First-principles data

According to transition-state theory on HSE06-D3(BJ)//r2SCAN+rVV10, the reaction O-H* + Hf(NO3)4 → O-Hf(NO3)3* + HNO3 at a full inhibitor layer of (dimethylamino)trimethylsilane (bound by SiMe3(NMe2) + H* → SiC3H9* + C2H7N; 2.8 per nm²), less one molecule per cell, on a-SiO₂ with an OH site density of 4.1 sites/nm² (1.45 nm² surface unit cell, gas-phase pressure of 10 Pa) (remark: not checked against measurements; one patch of a glass that a learned potential made; the slab has a lower form; with estimated vibrations) has a log10 of the net rate per site in s⁻¹, ignoring competing reactions (150 °C) of 0.5, a log10 of the net rate per site in s⁻¹, ignoring competing reactions (250 °C) of 0.8 and a log10 of the net rate per site in s⁻¹, ignoring competing reactions (350 °C) of 0.5.

At the rev-vdW-DF2 level, atomic Br adlayer on W(110) (cell cross-section 1.14 nm^2) shows a work function (5.3 per nm²) of 4.27 eV, a mean Bader charge per adsorbate (5.3 per nm²) of -0.49 e, a work function (7.0 per nm²) of 4.43 eV, a mean Bader charge per adsorbate (7.0 per nm²) of -0.47 e, a work function (7.9 per nm²) of 4.58 eV and a mean Bader charge per adsorbate (7.9 per nm²) of -0.46 e.

At the r2SCAN+rVV10 level, a shorted capacitor of tetragonal (P4mm) KNbO3 (001) between SrO-ended SrRuO3(001) electrodes (17 cation planes thick, ending in NbO2, cubic perovskite SrRuO3 strained to fit the film, abrupt single-domain model) (remark: not checked against measurements; carriers spilled into the film in r2SCAN+rVV10, so barriers and fields reflect a pinned band edge, not the interface) shows an out-of-plane polarization in the film's middle as a share of the bulk's of 71 %.

At the r2SCAN on r2SCAN+rVV10 geometries level, a Cl atom (in C3H7Cl2Si; bonded to Si; one of 2 alike) of the adsorbed product of the step Si-H* + Si(nPr)Cl3 → Si-Si(nPr)Cl2* + HCl on Si(100)-(2×1) with the dangling bond of every dimer atom saturated by one H (adsorbate coverage of 0.85 per nm²) (remark: the product may have lower forms) shows a Bader charge of Cl (ground state) of -0.76 e, a Bader charge of Cl (with the core hole, counting its charge) of -0.01 e and an adsorbate's gain of Bader electrons with the core hole (which overstates the charge transfer) of 0.44.

According to HSE06 hybrid DFT, the vanadium boride V₃B₄ in Immm (relaxed using the r2SCAN functional, a the shortest axis and c the longest) has a ballistic conductance per area (across the (111) plane) of 0.767 ×10¹⁵ S/m².

At the HSE06-D3(BJ)//r2SCAN+rVV10 level, the reaction O-H* + HfCpCl3 → O-Hf(C5H5)Cl2* + HCl (HfCpCl3 = trichloro(cyclopentadienyl)hafnium) at a full inhibitor layer of (dimethylamino)trimethylsilane (bound by SiMe3(NMe2) + H* → SiC3H9* + C2H7N; 2.5 per nm²), less one molecule per cell, on a-HfO₂ with an OH site density of 6.7 sites/nm² (simulation cell cross-section 1.19 nm²) (remark: not checked against measurements; one patch of a glass that a learned potential made) shows a transition-state energy (relative to the separated reactants) of -0.31 eV, an activation barrier (from the adsorbed state) of 1.20 eV, a shift of the transition-state energy by the inhibitor (inhibited less uninhibited surface, each at its best site) of 1.10 eV, a reaction energy (from the separated reactants to the adsorbed products) of -0.53 eV and a reaction energy (from the separated reactants to the separated products) of -0.35 eV.

According to LC-ωPBE-D3(BJ)/SMD//B3LYP-D4 with no outer waters, the aqueous conversion of [VOF(H2O)4]⁺ (distorted octahedral, doublet) to [VOF(H2O)3]⁺ (square pyramidal, doublet) (water gained or lost referenced to the liquid) (remark: not checked against measurements) has a standard Gibbs energy change at 25 °C of 4.4 kJ/mol.

At the ωB97M-V//ωB97X-D3(BJ) level, the gas-phase dissociative electron attachment e⁻ + InHMe2 → InMe2 + H⁻ (remark: not checked against measurements) shows a thermochemical threshold energy at 0 K of 2.29 eV.

According to ωB97M-V//r2SCAN+rVV10, the reaction O-H* + EtI → O-C2H5* + HI (EtI = iodoethane) on amorphous Al2O3 with 7.2 OH per nm² (1.11 nm² cell) (remark: not checked against measurements; one patch of a glass that a learned potential made; other bonds change too; the slab has a lower form) has a reaction energy (from the separated reactants to the adsorbed products) of 0.15 eV, a reaction energy (from the separated reactants to the separated products) of 0.32 eV and a desorption energy of the gaseous product of 0.18 eV.

At the harmonic transition-state theory on optB88-vdW//rev-vdW-DF2 level, the surface step cyclo[CH(SiCl₂)CHCHCHCH]* → (Cp)* + SiCl₂* on the Si-terminated C54-TiSi₂(111) surface (remark: the same calculation in rev-vdW-DF2 missed its lab check on barriers; the surface itself rearranges) shows a log10 of the backward rate constant in s⁻¹ (300 °C, per site at unit coverages) of 8.6.

At the r2SCAN+rVV10 level, polar o-Hf₀.₅Zr₀.₅O₂ with 3.12% of the cations replaced by Mg and 1.56% of the O sites left vacant as compensation ((111) epitaxial film, biaxial strain of -1%, alloy modelled by one Zr₁₆Hf₁₅MgO₆₃ SQS, spatially uniform switching by oxygen transit through the metal planes, via Pbcm) shows a mean travel of the anions relative to the cations of 0.686 Å and an effective charge of an anion over its travel of -2.00 e.

According to r2SCAN meta-GGA, polar orthorhombic (Pca21) Hf0.5Zr0.5O2 with Ga on 6.25% of the cation sites and compensating vacancies on 1.56% of the O sites (clamped to the polar phase's (001) plane at -1% biaxial strain, in its own lowest orientation, one quasi-random Hf15Zr15Ga2O63 cell) (remark: not checked against measurements) has an energy relative to the polar Pca21 film of 0.0 meV per formula unit.

According to r2SCAN + defect scattering theory, intermetallic Al₈Mo₃ in C2/m (cell_angle_beta 101) (remark: not checked against measurements; only the initial slope, as a whole at.% may add far less; may not be converged with the cell's size) has a residual resistivity per at.% of excess Mo (dilute limit, with Mo on Al's site as the compensating defect, at the 4i Al site whose nearest neighbor is Al at 2.68 Å) of 18500 μΩ cm.

At the rev-vdW-DF2//r2SCAN+rVV10 level, the reaction Zn(NMe2)* + F* + HNMe2(g) → Zn(NMe2)2* + HF(g) at a top Zn atom (originally bonded to 5 F) on ZnF₂ (110) (1.65 nm^2 surface supercell) (remark: not checked against measurements; a state may be metastable) shows a reaction energy of the ligand's uptake of 0.65 eV.

At the ωB97X-D3(BJ) level, the gas-phase protolysis Al(N(CH3)2)3 + HI → Al(N(CH3)2)2I + HN(CH3)2 shows a Al-I distance (new bond in the first product) of 2.46 Å, a Al-I Mayer bond order (new bond in the first product) of 1.13, a Hirshfeld charge on the Al in the first product of 0.52 e, a H-N distance (new bond in the second product) of 1.01 Å and a H-N Mayer bond order (new bond in the second product) of 0.98.

At the r2SCAN-D4//ωB97X-D3(BJ) level, the dipolar dissociation (DD) channel e + Mo(CF₃)F₅ → F⁻ + [Mo(CF₃)F₄]⁺ + e (gas phase, rearranged cation) (remark: not checked against measurements) shows a thermochemical threshold energy at 0 K of 10.04 eV.

At the r2SCAN+rVV10 level, 1L-PtSe₂ on polar 1L-CuInP₂Se₆ (PtSe₂ on the polar layer's Cu-free face, √3×√3 on 1×1 cells twisted by 30°, polar layer strained to fit with its dipole pointing away from the interface) (remark: not checked against measurements) shows a valence band offset (PtSe2's edge minus the polar layer's) of 0.186 eV, a valence band edge of PtSe2 relative to the vacuum below the polar layer of -5.397 eV, a conduction band offset (PtSe2's edge minus the polar layer's) of 0.278 eV and a conduction band edge of PtSe2 relative to the vacuum below the polar layer of -3.831 eV.

At the B3LYP-D4/C-PCM level, the sixth transition state in the aqueous cleavage of the Si-N bond of Si(NH2)2F-NHSiH3 (a cluster model of silicon nitride) by F⁻ (6 further explicit waters, etchant at 1 mol/L, associative path; at this point: H transfer) shows a Si-N distance (bond to the leaving group) of 1.821 Å and a magnitude of the imaginary frequency of 860 cm-1.

According to r2SCAN-D4//ωB97X-D3(BJ), the gas-phase dissociative ionization e⁻ + c-C4H2F6 → C4H2F5 (SMILES F[C]1CC(F)(F)C1(F)F) + F⁺ + 2 e⁻ (parent molecule: 1,1,2,2,3,3-hexafluorocyclobutane) has a thermochemical threshold energy at 0 K of 22.41 eV.

At the ωB97X-D3(BJ) level, gaseous TiF2(NMe2)⁻ (triplet, anion of: (dimethylamido)difluorotitanium) (remark: a ground state's spin is unsure) shows a zero-point energy of 2.264 eV.

According to r2SCAN meta-GGA, Ni at the Σ5 (310)[001] symmetric tilt grain boundary in fcc Ag (most stable site, one solute atom per 1.07 nm²) has a shortest Ni-Ag distance from the solute of 2.52 Å, a Bader charge of the Ni solute of 0.00 e, a Hirshfeld magnetic moment of the Ni solute of 0.00 μB and a Voronoi volume of the Ni solute of 14.0 Å³.

At the HSE06 ΔSCF on r2SCAN geometries level, a Ga atom (with a share of the trapped electrons; neighbours O at 1.89, 1.90 and 1.99 Å; nearest metal Ga at 2.45 Å; 3.46 Å from the defect) at interstitial H (charge -1; as a hydroxyl; nearest metals Ga at 2.4 Å, Zn at 2.7 Å, Ga at 2.9 Å, In at 3.1 Å and In at 3.2 Å) in amorphous In-Ga-Zn oxide (In:Ga:Zn = 1:3:2) (remark: not checked against measurements; a learned potential made the glass; metals trap two of the electrons, and in HSE06 such forms are almost never as stable as charge +1; includes a lasting rearrangement of the glass; without the cell's charged background, about 0.2 eV higher per unit of positive charge) shows a core-level Ga 2p binding-energy shift (relative to its element's mean in the defect-free film) of -0.19 eV.

At the ωB97X-D3(BJ) level, gaseous Si(O)Me (name: methyloxosilicon) shows a Hirshfeld charge on the Si atom of 0.44 e, a Hirshfeld charge on the O atom of -0.44 e, a Hirshfeld charge on the methyl ligand of 0.00 e, a Hirshfeld spin population on the Si atom of 0.61, a Hirshfeld spin population on the O atom of 0.19 and a Hirshfeld spin population on the methyl ligand of 0.20.

According to RPBE on rescaled r2SCAN geometries, I bound to the Sc vacancy in intermetallic Al₃Sc in Pm3̄m (remark: not checked against measurements; the small cell strains the interstitial, raising its energy) has a log10 of the vacancies per host atom needed to trap half of the I (100 °C) of -32.7, a log10 of the vacancies per host atom needed to trap half of the I (400 °C) of -18.6 and a log10 of the vacancies per host atom needed to trap half of the I (800 °C) of -12.0.